optB88-vdW//rev-vdW-DF2 predicts that decomposition of adsorbed CHC to adsorbed CH and adsorbed atomic carbon on the Ir(111) surface (remark: not checked against measurements) has a reaction energy E_rxn, non-interacting separate adsorbates of -0.68 eV. rev-vdW-DF2//r2SCAN+rVV10 predicts that the reaction C2H3O2* + H2 → AcOH + H* at a full inhibitor layer of acetic acid (bound by AcOH → C2H3O2* + ½ H2; 6.7 per nm²) on clean Cu(111) surface (1.48 nm² periodic slab model) (remark: r2SCAN+rVV10 missed its lab check on layers' densities and losses; other bonds change too) has a reaction energy to the adsorbed products, relative to the separated reactants of 0.15 eV, an overall reaction energy, separated reactants to separated products of 0.68 eV and an energy of desorption of the volatile product of 0.53 eV. rev-vdW-DF2 gives NiO(CH2CHCH2)(a) → Ni(CH2CHCH2)(a) + O(a) on the Ni(111) facet (remark: this method puts whole depositions too far uphill) a reaction energy E_rxn, non-interacting separate adsorbates of 0.22 eV. rev-vdW-DF2 gives the conversion of ZnBr* + H* to Zn* + HBr* over the molybdenum (110) surface (remark: this method puts whole depositions too far uphill) a reaction energy E_rxn, non-interacting separate adsorbates of 1.93 eV. ωB97M-V//r2SCAN+rVV10 with a CCSD(T) cluster correction predicts that the reaction Si-H* + SiH3Cl → Si-Cl* + SiH4 on H-passivated Si(100)-2×1 with each dimer atom bonded to one H (1.18 nm² periodic slab model) (remark: not checked against measurements) has a reaction energy to the adsorbed products, relative to the separated reactants of -0.22 eV, an overall reaction energy, separated reactants to separated products of -0.04 eV and an energy of desorption of the volatile product of 0.18 eV. rev-vdW-DF2 gives the reaction Ni(Cp)* → Ni(cyclo[CCHCHCHCH])* + H* on Al/Ni-terminated NiAl(110) (remark: this method puts whole depositions too far uphill) a reaction energy E_rxn, non-interacting separate adsorbates of 1.05 eV. rev-vdW-DF2//r2SCAN+rVV10 gives the etch step F2(g) → F (on 1 O and 1 Zr) + F (on 1 Zr) (F2 breaking its F-F bond) on adsorbate-free monoclinic ZrO2(-111) (lateral cell size: 1.33 nm²) (remark: not checked against measurements) an E_rxn (product minus isolated reactants) of -2.26 eV. rev-vdW-DF2//r2SCAN+rVV10 predicts that the reaction SiMe3(NMe2) → C5H14NSi* + H* (by C-H scission; SiMe3(NMe2) = (dimethylamino)trimethylsilane) on clean W(110) surface (1.13 nm² periodic slab model) (remark: not checked against measurements) has an energy change from isolated reactants to adsorbed products, surface annealed of -2.16 eV. r2SCAN+rVV10//rev-vdW-DF2 predicts that the decomposition of adsorbed TiI2 to adsorbed TiI and adsorbed I on silicon-terminated TiSi(210) (indexed with b < c < a) (remark: this method puts whole depositions too far uphill) has a reaction energy E_rxn, non-interacting separate adsorbates of 0.88 eV. optB88-vdW//rev-vdW-DF2 predicts that the reaction HCN* → CH* + N* on Si-terminated tetragonal MoSi2(112) (remark: not checked against measurements; the surface itself rearranges) has a reaction energy E_rxn, non-interacting separate adsorbates of -0.93 eV. r2SCAN+rVV10//rev-vdW-DF2 predicts that the reaction TiI4* + AlH2* → AlH2I* + TiI3* on the Al-terminated Al3Ti(110) surface (remark: this method puts whole depositions too far uphill; may include the slab's own magnetism) has a reaction energy E_rxn, non-interacting separate adsorbates of -0.27 eV. r2SCAN+rVV10//rev-vdW-DF2 gives dissociation of adsorbed CH2OH into CHOH* and H* on Si-terminated NiSi2(111) (remark: not checked against measurements) a reaction energy E_rxn, non-interacting separate adsorbates of 0.83 eV. RPBE//rev-vdW-DF2 predicts that the loss of one H atom from adsorbed AlH(CH3)2Cl to the Al/Ir-terminated IrAl(110) surface, leaving Al(CH3)2Cl* and H* (remark: this method puts whole depositions too far uphill; a bond is so stretched that an adsorbate may be little more than its pieces) has a reaction energy E_rxn, non-interacting separate adsorbates of -0.10 eV. RPBE//rev-vdW-DF2 gives *SiIN(C(CH3)(NCH3))(CH3) dissociation to *Me-amd + *SiI on the Ni termination of δ-Ni2Si(100) (unit cell with b < a < c) (Me-amd: N,N'-dimethylacetamidinate) (remark: not checked against measurements; an adsorbate has partly split; a bond is so stretched that an adsorbate may be little more than its pieces) a reaction energy E_rxn, non-interacting separate adsorbates of 0.13 eV. optB88-vdW//rev-vdW-DF2 predicts that RuH2(PF3)4(ads) → RuH2(PF3)3(ads) + PF3(ads) on RuAl(100) with Al termination (remark: this method puts whole depositions too far uphill; an adsorbate has partly split) has a reaction energy E_rxn, non-interacting separate adsorbates of -2.46 eV. rev-vdW-DF2 gives splitting of chemisorbed HCHO into adsorbed CH2 and an oxygen adatom on Si-terminated C54-type TiSi2(111) (remark: not checked against measurements) a reaction energy E_rxn, non-interacting separate adsorbates of -1.03 eV.